DFT results

DFT (PBEsol) predicts that the CsLiSnCl₆(112̄0) surface [No. 149] (6.5 Å slab) has a surface formation energy of 0.06 J m⁻².